Computed values

| formula | case | theory | remark | ⁶⁹Ga isotropic hyperfine coupling [MHz] | ⁶⁹Ga anisotropic hyperfine parameter b (A∥ = a + 2b) [MHz] |
|---|---|---|---|---|---|
| beta-gallium oxide | Hf–vacancy complex (HfGa–VGa), charge 0, spin 1, on the Ga site with 4 O at a mean 1.84 Å and the Ga site with 4 O at a mean 1.84 Å, about C2h symmetry, nucleus: Ga with 6 O at 1.92 to 2.08 Å, 1.98 Å from the atom with the most spin, mean of 4 alike | DD-PBE0 on HSE06 geometries | the isotropic part lacks core polarization | -41.3 | -0.31 |
| wurtzite gallium nitride | Mn–P complex (MnGa–PN), charge 0, spin 2, about C3v symmetry, nucleus: Ga with 4 N at 1.92 to 1.96 Å, 3.25 Å from the atom with the most spin, mean of 6 alike | PBEsol on HSE06 geometries | the isotropic part lacks core polarization | 23.0 | 1.16 |